Computed values

crystal, system, theory, remark, result
"Ru (0001), bare", "reaction Cu(hfac)2 → Cu(hfac)* + hfac* (Cu(hfac)2 = bis(hexafluoroacetylacetonato)copper) at a full inhibitor layer of aniline (bound by aniline → C6H6N* + ½ H2; 1.9 per nm²), 1.57 nm² of surface per supercell", optB88-vdW//r2SCAN+rVV10, "not checked against measurements; from a constrained structure, not a true saddle", "transition-state energy (relative to the separated reactants) -2.57 eV; shift of the transition-state energy by the inhibitor (inhibited less uninhibited surface, each at its best site) 1.26 eV"
amorphous HfO2 film surface with an areal OH density of 6.7/nm², "reaction O-H* + Hf(MeCp)2Me2 → O-Hf(MeCp)Me2* + MeCpH (Hf(MeCp)2Me2 = dimethylbis(methylcyclopentadienyl)hafnium) at a full inhibitor layer of acetylacetone (enol) (bound by Hacac + OH* → C5H7O2* + H2O; 3.3 per nm²), less one molecule per cell,, at a gas pressure of 10 Pa, in a 1.19 nm² simulation cell", transition-state theory on optB88-vdW//r2SCAN+rVV10, "not checked against measurements; from a constrained structure, not a true saddle; one patch of a glass that a learned potential made; the final products' energy is unknown; with estimated vibrations", "log10 of the net rate per site in s⁻¹, ignoring competing reactions (150 °C) -38.2; log10 of the net rate per site in s⁻¹, ignoring competing reactions (250 °C) -31.4; log10 of the net rate per site in s⁻¹, ignoring competing reactions (350 °C) -26.8"
bare Mo(110), "reaction Mo(MeCp)(CO)2(NO) → O* + C8H7MoNO2* (Mo(MeCp)(CO)2(NO) = dicarbonyl(methylcyclopentadienyl)(nitrosyl)molybdenum) at a full inhibitor layer of aniline (bound by aniline → C6H6N* + ½ H2; 2.6 per nm²), less one molecule per cell,, 1.54 nm² cell", rev-vdW-DF2//r2SCAN+rVV10, not checked against measurements, "transition-state energy (relative to the separated reactants) -5.62 eV; activation barrier (from the adsorbed state) 0.03 eV; shift of the transition-state energy by the inhibitor (inhibited less uninhibited surface, each at its best site) 0.52 eV; reaction energy (from the separated reactants to the adsorbed products) -9.03 eV"
amorphous Si3N4 surface with 4.3 NH2 nm⁻² and 4.3 NH nm⁻², "reaction N-H* + HfCp(NMe2)3 → N-Hf(C5H5)(NMe2)2* + HNMe2 (HfCp(NMe2)3 = (cyclopentadienyl)tris(dimethylamido)hafnium) at a full inhibitor layer of octylphosphonic acid (bound by OctPO3H2 + NH2* → PC8H18O3* + NH3; 4.3 per nm²), 1.16 nm² of surface per supercell", optB88-vdW//r2SCAN+rVV10, "not checked against measurements; from a constrained structure, not a true saddle; its edge-sharing tetrahedra may be unusually reactive; one patch of a glass that a learned potential made; other bonds change too; the slab has a lower form", "transition-state energy (relative to the separated reactants) 14.00 eV; activation barrier (from the adsorbed state) 14.89 eV; shift of the transition-state energy by the inhibitor (inhibited less uninhibited surface, each at its best site) 14.61 eV"
clean TiN(100) surface, "tris(methylcyclopentadienyl)yttrium adsorbed on a full inhibitor layer of aniline (bound by aniline → C6H6N* + ½ H2; 4.5 per nm²), less one molecule per cell,, 1.78 nm² of surface per supercell", rev-vdW-DF2//r2SCAN+rVV10, not checked against measurements, molecular adsorption energy (negative if bound) -0.66 eV
"Cu (111), bare", "reaction SiMe2Cl2 → C2H5Cl2Si* + H* (by C-H scission; SiMe2Cl2 = dichlorodimethylsilane), at a gas pressure of 10 Pa, in a 0.88 nm² simulation cell", transition-state theory on rev-vdW-DF2//r2SCAN+rVV10, this method missed its lab check on sticking probabilities; assumes that the H is carried off; with estimated vibrations, "log10 of the net rate per site in s⁻¹, ignoring competing reactions (150 °C) -12.4; log10 of the net rate per site in s⁻¹, ignoring competing reactions (250 °C) -9.9; log10 of the net rate per site in s⁻¹, ignoring competing reactions (350 °C) -8.2; log10 of the net rate per site in s⁻¹, ignoring competing reactions (450 °C) -6.9"
amorphous WO3 with 4.1 OH/nm² (model of the native oxide on W), "reaction Mo(PhEt)2 → Mo(PhEt)* + PhEt (Mo(PhEt)2 = bis(ethylbenzene)molybdenum), at a gas pressure of 10 Pa, in a 1.46 nm² simulation cell", transition-state theory on optB88-vdW//r2SCAN+rVV10, "r2SCAN+rVV10 missed its lab check on sticking probabilities; a lower path may exist; an upper limit; from a constrained structure, not a true saddle; its electronic state is in doubt; one patch of a glass that a learned potential made; with estimated vibrations", log10 of the reaction probability per collision (250 °C) -0.1
α-cristobalite SiO2(101) surface with a single-silanol density of 4.9 nm⁻², "tricarbonyl(trimethylenemethane)ruthenium adsorbed, at a gas pressure of 10 Pa, in a 1.63 nm² simulation cell", transition-state theory on rev-vdW-DF2//r2SCAN+rVV10, not checked against measurements, "log10 of the equilibrium fractional coverage by the intact molecule, ignoring reactions (250 °C) -8.9"